DFT results

r2SCAN run on FeMo2W in Cmmm, No. 65 finished: field gradient Vzz (W) = 2.21 ×10²¹ V/m², field gradient's asymmetry (W) = 0.27, field gradient Vzz (Mo) = 1.14 ×10²¹ V/m², field gradient's asymmetry (Mo) = 0.91, quadrupole coupling size (Mo) = 0.609 MHz, highest NQR line (Mo) = 0.163 MHz
r2SCAN run on Ga3RuSc3Ge2 in P-62m, No. 189 finished: field gradient Vzz (Ge) = -6.92 ×10²¹ V/m², field gradient's asymmetry (Ge) = 0.00, quadrupole coupling size (Ge) = 32.8 MHz, highest NQR line (Ge) = 5.47 MHz
r2SCAN run on Y4C3 in I-43d finished: field gradient Vzz (Y) = 4.21 ×10²¹ V/m², field gradient's asymmetry (Y) = 0.00, field gradient Vzz (C) = 2.36 ×10²¹ V/m², field gradient's asymmetry (C) = 0.00
r2SCAN run on PaPb3Li2S6 in C2/m, No. 12 finished: field gradient Vzz (Li) = -0.031 ×10²¹ V/m², field gradient's asymmetry (Li) = 0.30, quadrupole coupling size (Li) = 0.030 MHz, highest NQR line (Li) = 0.015 MHz
r2SCAN+rVV10 run on Bi2CdBa2 in Ibam, No. 72 finished: field gradient Vzz (Ba) = -2.61 ×10²¹ V/m², field gradient's asymmetry (Ba) = 0.69, quadrupole coupling size (Ba) = 14.9 MHz, highest NQR line (Ba) = 8.00 MHz, field gradient Vzz (Cd) = 1.35 ×10²¹ V/m², field gradient's asymmetry (Cd) = 0.02
r2SCAN+rVV10 run on TbCaKBr6 in P-31c, No. 163 finished: field gradient Vzz (K) = 0.076 ×10²¹ V/m², field gradient's asymmetry (K) = 0.00, quadrupole coupling size (K) = 0.110 MHz, highest NQR line (K) = 0.055 MHz, field gradient Vzz (Ca) = 0.17 ×10²¹ V/m², field gradient's asymmetry (Ca) = 0.00
r2SCAN run on PbVO6P in P21/c, No. 14 finished: field gradient Vzz (Pb) = -11.2 ×10²¹ V/m², field gradient's asymmetry (Pb) = 0.60, field gradient Vzz (V) = -7.44 ×10²¹ V/m², field gradient's asymmetry (V) = 0.61, quadrupole coupling size (V) = 9.36 MHz, highest NQR line (V) = 1.93 MHz
r2SCAN+rVV10 run on Pa2NaRbS5 in I4/mcm, No. 140 finished: field gradient Vzz (Rb) = -2.64 ×10²¹ V/m², field gradient's asymmetry (Rb) = 0.00, quadrupole coupling size (Rb) = 8.54 MHz, highest NQR line (Rb) = 4.27 MHz, field gradient Vzz (Na) = -1.60 ×10²¹ V/m², field gradient's asymmetry (Na) = 0.00
r2SCAN run on Cu6OF11 in P1, No. 1 finished: field gradient Vzz (O) = -16.5 ×10²¹ V/m², field gradient's asymmetry (O) = 0.67, quadrupole coupling size (O) = 10.2 MHz, highest NQR line (O) = 2.85 MHz
r2SCAN+rVV10 run on Rb2NaSbCl6 in P21/c finished: field gradient Vzz (Rb) = 1.46 ×10²¹ V/m², field gradient's asymmetry (Rb) = 0.77, quadrupole coupling size (Rb) = 4.71 MHz, highest NQR line (Rb) = 2.57 MHz, field gradient Vzz (Na) = -0.098 ×10²¹ V/m², field gradient's asymmetry (Na) = 0.54
r2SCAN run on Zn10SrBa in Pmmm, No. 47 finished: field gradient Vzz (Ba) = 4.36 ×10²¹ V/m², field gradient's asymmetry (Ba) = 0.22, quadrupole coupling size (Ba) = 24.9 MHz, highest NQR line (Ba) = 12.5 MHz, field gradient Vzz (Sr) = -0.79 ×10²¹ V/m², field gradient's asymmetry (Sr) = 1
r2SCAN+U run on Mn4Be3Ge3O12Se in P-43n, No. 218 finished: field gradient Vzz (Be) = 0.028 ×10²¹ V/m², field gradient's asymmetry (Be) = 0.00, quadrupole coupling size (Be) = 0.036 MHz, highest NQR line (Be) = 0.018 MHz, field gradient Vzz (Mn) = -0.46 ×10²¹ V/m², field gradient's asymmetry (Mn) = 0.00
r2SCAN run on Al4SrBa in Imm2, No. 44 finished: field gradient Vzz (Ba) = 10.2 ×10²¹ V/m², field gradient's asymmetry (Ba) = 0.38, quadrupole coupling size (Ba) = 58.4 MHz, highest NQR line (Ba) = 29.9 MHz, field gradient Vzz (Sr) = 3.83 ×10²¹ V/m², field gradient's asymmetry (Sr) = 0.42
r2SCAN+rVV10 run on Ag4GeTe3 in Cc finished: field gradient Vzz (Ge) = -6.35 ×10²¹ V/m², field gradient's asymmetry (Ge) = 0.77, quadrupole coupling size (Ge) = 30.1 MHz, highest NQR line (Ge) = 4.76 MHz
r2SCAN+U+rVV10 run on C6H12K2MnN8O16 in P-1, No. 2 finished: field gradient Vzz (K) = 0.87 ×10²¹ V/m², field gradient's asymmetry (K) = 0.40, quadrupole coupling size (K) = 1.27 MHz, highest NQR line (K) = 0.653 MHz, field gradient Vzz (Mn) = 4.75 ×10²¹ V/m², field gradient's asymmetry (Mn) = 0.28
r2SCAN+U run on PuZnF5 in C2/c, No. 15 finished: field gradient Vzz (Zn) = -4.24 ×10²¹ V/m², field gradient's asymmetry (Zn) = 0.80, quadrupole coupling size (Zn) = 12.5 MHz, highest NQR line (Zn) = 3.42 MHz